Calculations on F-43m InAs(110) on Pnma Sr3GeO(100) with r²SCAN+rVV10 yield a work of separation of 1.29 J m⁻², a shortest nearest-neighbor distance across the interface of 2.58 Å and a dipole-induced potential shift at the interface of 2.78 eV.